Relaxed structures from a DFT study of these cases, among others:
- the reaction 1/2 Cl2(g) → Cl(surface) on initially bare AlN(10-10), after adsorbing 2.2 Cl per nm²
- the reaction Cl(g) → Cl(surface) on initially bare AlN(10-10), after adsorbing 2.2 Cl per nm²
- the reaction HCl(g) → Cl(surface) + 1/2 H2(g) on initially bare AlN(10-10), after adsorbing 2.2 Cl per nm²
- the reaction 1/2 Cl2(g) → Cl(surface) on initially bare AlN(10-10), after adsorbing 4.3 Cl per nm²
- the reaction Cl(g) → Cl(surface) on initially bare AlN(10-10), after adsorbing 4.3 Cl per nm²
- the reaction HCl(g) → Cl(surface) + 1/2 H2(g) on initially bare AlN(10-10), after adsorbing 4.3 Cl per nm²
- the removal of one surface atom as AlCl3(g) on initially bare AlN(10-10), after adsorbing 4.3 Cl per nm²
- the reaction 1/2 Cl2(g) → Cl(surface) on initially bare AlN(10-10), after adsorbing 6.5 Cl per nm²

They can include metastable forms and reference structures, such as a clean host or a free molecule. Learned potentials proposed many of the starting structures, and made any amorphous part.

The surface at one coverage (Al48Cl12N48), relaxed in r2SCAN+rVV10 with the first 48 atoms held:
108
Lattice="10.556 0 0 -4.6852 8.7729 0 0 0 28" pbc="T T F"
N 8.3 0.931 2.001
N 0.482 2.393 2
N 3.22 3.856 2
N 5.958 5.318 2
N -1.861 6.78 2
N 0.877 8.242 2
Al 1.306 0.851 2.201
Al 4.044 2.313 2.201
Al 6.782 3.775 2.202
Al -1.037 5.237 2.201
Al 1.701 6.699 2.201
Al 4.439 8.161 2.201
Al 6.656 0.716 2.763
N 3.024 0.928 2.84
Al -1.162 2.178 2.763
N 5.762 2.39 2.84
Al 1.576 3.64 2.763
N -2.057 3.853 2.84
Al 4.313 5.102 2.763
N 0.681 5.315 2.84
Al -3.505 6.564 2.763
N 3.419 6.777 2.84
Al -0.767 8.026 2.763
N -4.399 8.239 2.84
N 6.92 0.221 4.64
N -0.898 1.683 4.64
N 1.84 3.146 4.64
N 4.577 4.608 4.64
N -3.241 6.07 4.64
N -0.503 7.532 4.64
Al -0.009 0.019 4.68
Al 2.728 1.482 4.68
Al 5.466 2.944 4.681
Al -2.352 4.406 4.681
Al 0.386 5.868 4.68
Al 3.124 7.33 4.68
Al 5.277 0.003 5.512
N 1.644 0.218 5.535
Al 8.015 1.465 5.512
N 4.381 1.68 5.535
Al 0.197 2.927 5.512
N 7.119 3.143 5.536
Al 2.934 4.389 5.512
N -0.699 4.605 5.535
Al 5.673 5.851 5.512
N 2.039 6.067 5.535
Al -2.146 7.314 5.512
N 4.777 7.529 5.535
N 8.271 0.96 7.318
Al 4.083 2.195 7.337
N 0.474 2.397 7.307
Al 6.819 3.691 7.345
N 3.209 3.869 7.313
Al -0.944 5.184 7.327
N 5.946 5.339 7.311
N -1.884 6.804 7.295
Al 4.501 8.046 7.338
N 0.855 8.249 7.32
Al 1.394 0.719 7.366
Al 1.763 6.585 7.353
Al -1.204 2.286 8.037
Al 6.592 0.76 8.124
N 3.047 0.947 8.246
N -2.067 3.933 8.236
Al 4.301 5.12 8.2
N 0.702 5.309 8.221
Al -3.498 6.56 8.221
N 3.419 6.815 8.249
N 6.141 8.217 8.2
N 5.745 2.421 8.262
Al 1.572 3.64 8.252
Al -0.79 8.005 8.308
Al 5.293 2.953 10.027
N 1.793 3.111 9.99
Al -2.229 4.644 9.98
N 4.583 4.67 9.959
Al 0.456 5.837 10.05
N -0.642 7.244 9.95
Al 2.718 1.473 10.085
Cl 9.49 1.585 10.113
N 7.249 6.15 10.107
Al 3.316 7.062 10.113
Al -4.445 8.383 10.054
Cl 6.731 0.179 10.257
N 1.669 0.245 10.851
N -0.596 4.435 10.924
N 2.156 5.849 10.889
Al 3.09 4.043 11.149
Al 5.657 5.748 11.086
Al -2.028 7.513 11.094
N 4.834 7.48 11.076
N 4.098 2.173 11.151
Al 0.527 2.915 11.328
Cl 7.147 3.258 11.254
Cl 1.909 6.679 12.444
Cl -1.123 5.071 12.503
N 1.736 3.626 12.566
Al 4.478 1.49 12.853
Cl 4.623 4.795 12.872
Al 5.07 8.077 12.862
Cl -0.868 8.138 13.005
Cl -0.422 1.557 13.056
Cl -3.649 6.88 13.198
Cl 6.527 1.258 13.425
N 1.535 4.002 13.718
Cl 3.557 2.148 14.648
Cl 4.028 7.797 14.648
N 1.348 4.34 14.771

The surface at one coverage (Al48Cl12N48), relaxed in r2SCAN+rVV10 with the first 48 atoms held:
108
Lattice="10.556 0 0 -4.6852 8.7729 0 0 0 28" pbc="T T F"
N 8.3 0.931 2.001
N 0.482 2.393 2
N 3.22 3.856 2
N 5.958 5.318 2
N -1.861 6.78 2
N 0.877 8.242 2
Al 1.306 0.851 2.201
Al 4.044 2.313 2.201
Al 6.782 3.775 2.202
Al -1.037 5.237 2.201
Al 1.701 6.699 2.201
Al 4.439 8.161 2.201
Al 6.656 0.716 2.763
N 3.024 0.928 2.84
Al -1.162 2.178 2.763
N 5.762 2.39 2.84
Al 1.576 3.64 2.763
N -2.057 3.853 2.84
Al 4.313 5.102 2.763
N 0.681 5.315 2.84
Al -3.505 6.564 2.763
N 3.419 6.777 2.84
Al -0.767 8.026 2.763
N -4.399 8.239 2.84
N 6.92 0.221 4.64
N -0.898 1.683 4.64
N 1.84 3.146 4.64
N 4.577 4.608 4.64
N -3.241 6.07 4.64
N -0.503 7.532 4.64
Al -0.009 0.019 4.68
Al 2.728 1.482 4.68
Al 5.466 2.944 4.681
Al -2.352 4.406 4.681
Al 0.386 5.868 4.68
Al 3.124 7.33 4.68
Al 5.277 0.003 5.512
N 1.644 0.218 5.535
Al 8.015 1.465 5.512
N 4.381 1.68 5.535
Al 0.197 2.927 5.512
N 7.119 3.143 5.536
Al 2.934 4.389 5.512
N -0.699 4.605 5.535
Al 5.673 5.851 5.512
N 2.039 6.067 5.535
Al -2.146 7.314 5.512
N 4.777 7.529 5.535
Al 1.364 0.747 7.316
N 8.301 0.961 7.337
Al 4.063 2.213 7.293
N 0.482 2.396 7.325
Al 6.83 3.683 7.297
N 3.211 3.886 7.347
Al -0.914 5.161 7.329
N -1.891 6.809 7.34
Al 4.488 8.061 7.317
N 0.885 8.259 7.331
N 5.925 5.352 7.361
Al 1.723 6.549 7.359
N 5.729 2.393 8.124
N -2.051 3.88 8.126
N 0.693 5.298 8.139
Al 6.64 0.751 8.193
N 3.011 0.938 8.16
Al -1.147 2.23 8.206
Al 7.028 6.602 8.249
Al 1.534 3.691 8.266
Al 4.273 5.128 8.276
N 3.411 6.83 8.271
Al -0.746 8.011 8.255
N 6.117 8.274 8.254
Al 5.449 2.913 9.848
Al -2.362 4.434 9.821
Al 2.785 1.327 9.947
Al 3.096 7.48 9.949
Al 10.491 0.112 9.968
N 6.946 0.358 10.067
N -0.895 1.784 10.063
N 1.86 3.001 10.076
N 4.513 4.547 10.076
N -3.232 6.072 10.059
N -0.633 7.855 10.08
N 6.995 3.37 10.683
N 4.417 1.697 10.844
N 1.579 0.147 10.854
Al 7.947 1.79 10.948
Al -2.107 7.284 10.945
Al 5.305 0.012 10.996
N 4.716 7.679 10.979
Al 2.965 4.101 11.075
Cl -0.65 4.789 11.096
Al 6.055 5.068 11.065
Al 0.335 2.783 11.184
Cl 2.102 6.165 11.375
N 4.48 7.807 12.207
Cl 1.116 0.836 12.406
Cl 4.136 2.52 12.372
Cl 8.73 2.087 12.957
Cl 1.42 3.786 13.036
Cl 5.72 5.277 13.13
Cl -1.865 6.933 13.109
Cl 1.124 8.69 13.06
N 4.235 7.84 13.296
Cl 3.165 1.12 15.262
Al -2.103 7.879 15.398
Cl 6.392 7.649 15.678
Cl -0.778 6.535 16.277
